First-principles data

crystal & symmetry & functional & remark & mixing energy relative to Pt and Cu in the Fm$\bar{3}$m structure [meV per atom] \\
\hline
CuPt & No. 123 & PBE & doubtful: the cell and its end members may not have kept one structure & -125.0 \\